[r2SCAN+rVV10] (0001) face of beta-Si3N4 bearing 6.0 NH2 and 6.0 NH species per square nanometre, surface N atom (bonded to Si, and to Ta of the adsorbate; accepting an H bond from N; level with the adsorbate-free surface's top heavy atom) beside the adsorbed product of the step N-TaCl4* + NH3 → N-TaCl3(NH2)* + HCl (earlier: TaCl5 binds at N-H and loses Cl as HCl), adsorbed at an areal density of 0.67/nm² (remark: the product may have lower forms): N-Si bond distance = 1.71 angstrom, substrate–adsorbate bond distance d(N–Ta) = 1.82 angstrom, H-to-acceptor distance in the hydrogen bond received from nitrogen = 1.75 angstrom